First-principles data

| crystal | space group | system | method | remark | formation energy [eV] | experimental value |
|---|---|---|---|---|---|---|
| fcc Co | - | neutral vacancy, pure-element reservoirs, 27-atom supercell | GGA-PBEsol | - | 2.00 | Co (fcc, Fm-3m): vacancy formation energy = 1.25 eV (polycrystal, 833 to 1333 K, inferred from quenched-in internal friction, attribution to single vacancies uncertain, quenching) |
| trigonal YLaO3 | P3m1, #156 | neutral O vacancy (12-fold site), pure-element reservoirs, 30-atom supercell | r2SCAN meta-GGA | - | 6.76 | - |
| orthorhombic Pb3Se2Te | Immm, #71 | neutral Pb vacancy (site 2 of 2), pure-element reservoirs, 30-atom supercell | r2SCAN meta-GGA | doubtful | 2.08 | - |
| rhombohedral Ti5CN4 | R-3m, #166 | neutral N vacancy (site 1 of 2), pure-element reservoirs, 40-atom supercell | GGA-PBE | - | 2.55 | - |
| tetragonal IrLaGe3 | I4mm, #107 | neutral antisite Ir on the Ge sublattice (4-fold site), pure-element reservoirs, 25-atom supercell | RPBE | doubtful: it includes the strain energy of another functional's geometry | 0.76 | - |
| orthorhombic NbTiSi4 | Amm2, #38 | neutral antisite Nb on the Ti sublattice, pure-element reservoirs, 30-atom supercell | GGA-PBE | doubtful: it includes the strain energy of another functional's geometry | 0.61 | - |
| hexagonal ordered Hf0.5Ti0.5N | P-6m2, #187 | neutral Hf vacancy, pure-element reservoirs, 36-atom supercell | GGA-PBE | - | 3.30 | - |
| monoclinic SnGeSiN4 | P21/m, #11 | neutral antisite Ge on the Si sublattice, pure-element reservoirs, 28-atom supercell | SevenNet-l3i5 (machine-learned potential) | - | 2.15 | - |
| trigonal ordered Hg0.5Mg0.5S | P3m1, #156 | neutral S vacancy (next to 3 Hg and 1 Mg), pure-element reservoirs, 36-atom supercell | GGA-PBEsol | doubtful: it includes the strain energy of another functional's geometry | 1.88 | - |
| orthorhombic TiSi2O6 | C222, #21 | neutral Si vacancy, pure-element reservoirs, 36-atom supercell | vdW-DF-cx | doubtful: it includes the strain energy of another functional's geometry | 13.09 | - |
| monoclinic LiSbSe2 | P21/m, #11 | neutral Sb self-interstitial, pure-element reservoirs, 32-atom supercell | MACE-MPA-0 (machine-learned potential) | - | 0.49 | - |
| trigonal ordered W0.5Mo0.5Al5 | P312, #149 | neutral Al vacancy (site 3 of 5), pure-element reservoirs, 36-atom supercell | GGA-PBEsol | doubtful: it includes the strain energy of another functional's geometry | 2.10 | - |
| orthorhombic ordered Ta0.5Nb0.5P | Imm2, #44 | neutral Ta vacancy, pure-element reservoirs, 36-atom supercell | GGA-PBE | doubtful | 4.30 | - |
| cubic Bi3Sr4 | I-43d, #220 | neutral Bi self-interstitial, supercell size: 28 atoms, chemical potential limit: Sr-rich | PET-OMat-S (machine-learned potential) | - | 2.66 | - |
| orthorhombic WS3 | Imma, #74 | neutral S vacancy (3-fold site), supercell size: 32 atoms, chemical potential limit: S-rich | PET-OMat-S (machine-learned potential) | - | 1.30 | - |
| beta-InSe | P63/mmc | neutral Se vacancy, under -4.5% of biaxial strain in the (0001) plane, 32-atom cell, In-rich | r2SCAN+D4 | doubtful: it includes the strain energy of another functional's geometry | 0.92 | - |